Al$_5$PAs$_3$Sb (Imm2, #44), (001)-plane biaxial strain: +2.4%, cell clamped out of plane / TPSS / calculated band gap: 1.20 eV
WC-type vanadium mononitride (P$\bar{6}$m2, #187) / LAK (remark: doubtful) / density of states within about 0.2 eV of the Fermi level: 0.097 states/eV per atom
orthorhombic Mg₆SeSTe₄ (C222, no. 21) / DFT-r2SCAN (remark: doubtful) / hole mass (harmonic mean over directions): 0.510 m_e
TiTaNbC3 (I4mm) / DFT-PBEsol / volume: 10.7 Å³ per atom
HfSSe (R3m) / PBE+D3(BJ) / formation energy: -1.32 eV per atom
dizirconium silicide (Zr$_2$Si) (I4/mcm, #140) / DFT-PBE / density of states within about 0.2 eV of the Fermi level: 0.500 states/eV per atom
FePO$_3$ (R3m, #160), -1% (0001) biaxial strain / DFT-PBEsol / net magnetic moment: 0.00 μB per atom
Hf$_3$Nb$_2$Cr$_3$N$_8$ (Pm, #6) / DFT-PBEsol / net magnetic moment: 0.42 μB per atom
Nb$_2$TiCrN$_4$ (P2/m, #10), fixed Hf$_2$TiCrN$_4$ cell / HSEsol / calculated band gap: 0.00 eV
GaBP$_2$ (R3m, #160), -4.5% (0001) biaxial strain / PET-OMat-S+D3(BJ) (machine-learned potential) / volume: 14.5 Å³ per atom
MgCdHgTe3 (P3m1) / DFT (LDA) / formation energy: -0.41 eV per atom
Ca2SrP2O8 (R-3m), +3.6% uniaxial strain along [0001], other dimensions held / PBEsol+D3(BJ) / mean electron effective mass: 1.21 electron masses
CAS2 (CaAl$_2$Si$_2$O$_8$) (P$\bar{3}$c1, #165) / vdW-DF-cx (remark: doubtful: it includes the strain energy of another functional's geometry) / formation energy: -3.03 eV per atom [observed: CaAl2Si2O8 (P-1): formation enthalpy = -4222.5 kJ/mol, or -3.3664 eV/atom (298 K)]
PtNi$_3$Si$_4$ (Pm, #6), +1.5% (001) biaxial strain / DFT-r2SCAN / volume: 12.9 Å³ per atom
Ti$_2$AlC MAX phase, P = 3 GPa / DFT-PBEsol / calculated band gap: 0.00 eV [observed: Ti2AlC (MAX phase, P63/mmc) at ambient pressure: band gap = 0 eV (a metal, no gap)]
Cu$_3$In$_2$GaSe$_6$ (P$\bar{4}$m2, #115), -0.5% (001) biaxial strain / revPBE+D3(BJ) / volume: 23.3 Å³ per atom
TaW$_5$N$_6$ (Pm, #6) / PET-OMat-S (machine-learned potential) / formation energy: -0.38 eV per atom
platinum diselenide (PtSe$_2$), ultrathin sheet, +3% in-plane biaxial strain / DFT-PBE / energy relative to the unstrained cell: 19.37 meV/atom / mean in-plane stress, positive in tension: 2.379 N/m
TiMoSTe$_3$ (P3m1, #156) / GW (G₀W₀@PBE) (remark: doubtful: the step to a band edge, which was taken from another method's bands, may not hold here) / calculated band gap: 0.17 eV
InSn (P6$_3$/mmc, #194), +1% (11$\bar{2}$0) biaxial strain / DFT-r2SCAN / lowest optical phonon at the zone centre (negative if imaginary): 74.14 cm⁻¹
LaYLu2O6 (Pm), +2% uniaxial strain along [100], other dimensions held / DFT-r2SCAN / mean distance to the nearest neighbour: 2.246 Å / shortest distance from Lu to its first shell of neighbours: 2.121 Å
SnGeTe$_2$ (R$\bar{3}$m, #166) / HSE06@PBE / calculated band gap: 0.36 eV
pyrochlore lanthanum dititanate (Fd$\bar{3}$m, #227) / r2SCAN0 / calculated smallest direct gap: 5.409 eV [observed: La2Ti2O7 (P21): optical gap = 4.0 eV]
VMnAl$_2$B$_2$ (Amm2, #38), -1% (001) biaxial strain / DFT-PBEsol / lattice constant a: 2.928 Å / lattice constant b: 2.995 Å / lattice constant c: 13.94 Å / density: 4.932 g/cm³ / mean distance to the nearest neighbour: 2.043 Å / shortest distance from B to its first shell of neighbours: 1.719 Å
V$_6$Ag$_3$O$_{13}$ (C2/m, #12) / PBE+U / lattice constant a: 14.96 Å / lattice constant b: 3.797 Å / lattice constant c: 9.570 Å / β of the conventional cell: 102.9 °
HfWO$_5$ (Pmn2$_1$, #31), P = 16 GPa / HSE06@PBE / calculated smallest direct gap: 2.460 eV
Mg$_3$CdO$_4$ (Pm$\bar{3}$m, #221), -1.5% (111) biaxial strain / DFT-HSE06 / calculated smallest direct gap: 4.620 eV
ZrSi$_5$N$_8$ (I$\bar{4}$, #82) / PET-OMat-S (machine-learned potential) / volume: 10.7 Å³ per atom
tantalum monocarbide (TaC) (P$\bar{6}$m2, #187), fixed MoC cell / DFT (LDA) / calculated band gap: 0.00 eV
3R-tantalum(IV) sulfide (R3m, #160) / PBE+D3(BJ) / density: 7.249 g/cm³ / mean distance to the nearest neighbour: 2.466 Å / lattice constant a: 3.300 Å / lattice constant c: 17.86 Å / mean distance from the Ta site to its 6 nearest neighbours: 2.467 Å [observed: a = 3.32, c = 17.9 Å (3R); TaS2 (hexagonal, P63/mmc): density = 6.86 g/cm³]
HfV$_2$N$_3$ (P$\bar{3}$m1, #164) / DFT-PBEsol / density of states within about 0.2 eV of the Fermi level: 0.700 states/eV per atom
PtSeTe, ultrathin sheet / LDA (VWN) / calculated band gap: 0.00 eV